Simulation summary

formula, symmetry, system, functional, remark, formation energy [eV atom⁻¹]
Cs2ZnCl3F2, Amm2, -, WC, doubtful: it includes the strain energy of another functional's geometry, -1.76
WNi6Cu5, Cmmm, -, SevenNet-l3i5 (machine-learned potential), -, -0.02
Pd5Zn6, C2/m, -, r2SCAN+D3(BJ), -, -0.52
K4ZnP2, R-3m, -, revTPSS, -, -0.39
Tl2CrF6, P-3m1, -, DFT-PBEsol, -, -2.22
In5AsP3Sb, P1, -, MACE-MPA-0 (machine-learned potential), -, -0.20
Ta3V2C5, I4/mmm, -, PET-OMAD-S (machine-learned potential), -, -0.58
USeO5, P21/m, "nanosheet, 1L", r2SCAN+D4, doubtful: it includes the strain energy of another functional's geometry, -2.17